First-principles data

formula  case  theory  remark  activation barrier (from the adsorbed state) [eV]  transition-state energy (relative to the separated reactants) [eV]  reverse barrier [eV]
clean Si(001)-2×1  reaction C2H4(g) → C2H4* (addition to dangling bonds; one C atom bonds to each site) at neighbouring atoms of two dimers in one row (bare Ge and bare Ge), 2.36 nm² cell  RPBE//r2SCAN+rVV10  r2SCAN+rVV10 missed its lab check on barriers; a state with two lone dangling bonds may have a lower, spin-polarized form  0.17  0.11  0.53